Task: estimate the r²SCAN result for ZnCuP (P63mc, hexagonal).
Answer: net magnetization 0.00 μB/atom

Task: estimate the r2SCAN+rVV10 result for SnCoZr (P-62m, hexagonal).
Answer: formation energy -0.48 eV atom⁻¹

Q: What does r2SCAN+rVV10 give for NbNaTe2 (P-6m2, hexagonal)?
A: The mean atomic volume is 25.4 A^3/atom.

Task: estimate the r²SCAN result for thorium diboride (P6/mmm, hexagonal).
Answer: formation energy -0.48 eV atom⁻¹

Task: estimate the r²SCAN result for Sr14C38P7 (P-3, trigonal).
Answer: mean atomic volume 15.3 A^3/atom

Task: estimate the r²SCAN result for RhBaH3 (Pm-3m, cubic).
Answer: formation energy -0.52 eV atom⁻¹

Task: estimate the r²SCAN result for AuLaSiH (P-3m1, trigonal).
Answer: net magnetization 0.00 μB/atom

Q: What does PBEsol, harmonic give for TlCsI4 (I-4, tetragonal) (element: Cs)?
A: The PBEsol frequency of the lowest zone-center optical mode (imaginary shown as negative) is 15 1/cm, the GGA-PBEsol frequency of the top Gamma-point phonon excluding the LO shift is 147 1/cm, the PBEsol frequency of the softest cell-doubling mode (negative values denote imaginary modes) is 4 1/cm, the PBEsol frequency of the most unstable phonon mode (negative, or 0 if no mode is unstable) is 0 1/cm, the maximum phonon frequency (PBEsol) is 153 1/cm and the PBEsol mean phonon frequency ⟨ω⟩ is 56 1/cm.

Task: estimate the r²SCAN result for BaSrTe2O6 (P1, triclinic).
Answer: D_calc 5.15 g/cm³, ΔE vs. competing phases 55 meV atom⁻¹ and E_coh 4.59 eV atom⁻¹

Task: estimate the r2SCAN+rVV10 result for Ga2S3 (R-3m).
Answer: electron effective mass for density of states calculations 0.60 m0, smallest principal value of the conduction-band effective mass tensor 0.24 m0, heaviest principal electron mass 0.32 m0, energy of the next band above the CBM at the same k-point, relative to the CBM 2.98 eV, density of states effective mass of holes mdh 4.94 m0 and hole effective mass in the lightest direction 0.36 m0

Q: What does r²SCAN give for NiAs-type titanium monosulphide?
A: The D_calc is 4.35 g/cm³, the ΔE vs. competing phases is 281 meV atom⁻¹, the E_coh is 5.19 eV atom⁻¹ and the Fermi-level density of states is 0.68 per eV per atom.
When it is measured, the density is 4.57 g/cm³ (x-ray).

Q: What does GGA-PBEsol give for niobium monotelluride (Fm-3m, cubic) (remark: the magnetic order is undecided)?
A: The maximum on-site magnetic moment is 0.62 μB, the net magnetization is 0.00 T, the absolute spin polarisation at the Fermi level is 0.0 % and the energy gain of the FM state over the most stable alternative spin configuration is -4 meV per magnetic atom.